Computed values

decomposition of surface-bound RhCl(PF₃)₂ to surface-bound Rh(PF₃)₂ and Cl on Rh(211) with 11.2 coadsorbed B atoms per nm², 1.78 nm² cell by r2SCAN+rVV10//rev-vdW-DF2 (remark: the same calculation in rev-vdW-DF2 missed its lab check on clean surfaces' barriers; the surface itself rearranges; only an estimate, as no saddle converged; the slab's lower magnetic state isn't used; the clean surface's value is doubtful) => energy of the transition state less that on the clean surface, both relative to the gas 0.38 eV
gaseous SnF3Cl, name: chlorotrifluorotin by G0W0@ωB97X-D3(BJ)//ωB97X-D3(BJ) (remark: not checked against measurements) => binding energy of occupied level 8 (counted from the highest, with levels of like energy grouped) 36.7 eV
C (Fd3̄m, no. 227), Al–O complex (Al_C–O_C), charge 0, spin 1/2, about Cs symmetry, nucleus: O with 2 C at 1.45 Å and 1 Al at 1.71 Å, part of the defect, 2.09 Å from the atom with the most spin by HSE06 => net p spin on the atom (in its PAW sphere) 0.056 electrons
the aqueous cleavage of the Si-N bond of Si(OH)3-N(SiH3)2 (a cluster model of silicon nitride) by H2O2 (keeping its O-O bond), 3 further explicit waters, etchant at 1 mol/L, associative path by r2SCAN-D4/SMD//B3LYP-D4 (remark: this method missed its lab check; ωB97M-V's Si-N barriers are far below those from measured etch rates) => Gibbs energy barrier at 25 °C (largest rise from the reactants or any minimum reached first) 84.8 kJ/mol, log10 of the Eyring rate per bond in s⁻¹ (25 °C, 1 mol/L of etchant) -2.1
amorphous In-Ga oxide (In:Ga = 2:1), Ga atom (bonded to 5 O; 2.40 Å from the defect) at interstitial H (charge -1; as a hydroxyl; nearest metals Ga at 2.4 Å, In at 2.6 Å, Ga at 2.8 Å, In at 3.0 Å and In at 3.1 Å) by LAK on r2SCAN geometries (remark: such values missed their lab check; a learned potential made the glass; metals trap two of the electrons, and in HSE06 such forms are almost never as stable as charge +1) => quadrupole coupling C_Q of ⁷¹Ga -15.4 MHz
the reaction Mo(CO)2* → Mo(CO)* + CO* on Mo/Si-terminated tetragonal MoSi2(110) by optB88-vdW//rev-vdW-DF2 (remark: the same calculation in rev-vdW-DF2 missed its lab check) => activation barrier from the adsorbed reactant 0.63 eV
niobium at the (112̄1)[11̄00] symmetric tilt grain boundary in hcp ruthenium, one solute atom per 0.84 nm² by r2SCAN (remark: not checked against measurements; the host has moments that may be an artifact) => free-surface segregation energy from a substitutional site in bulk Ru (negative if bound) (solute left where the cleavage finds it) -0.56 eV
GeSe glass, reaction Ge-Ge + H2 → Ge-H + H-Ge of one molecule with one Ge-Ge bond, at one 2.65 Å bond picked for a low transition state, with the attacked Ge bonded to 2 Se and 2 Ge, and the leaving Ge to 2 Se and 2 Ge at angles of 92°, 114° and 116° to the bond by r2SCAN+rVV10 (remark: this method missed its lab check on reaction energies; a learned potential made the glass) => reaction energy (from the free gas and the empty glass, negative if favourable) 0.78 eV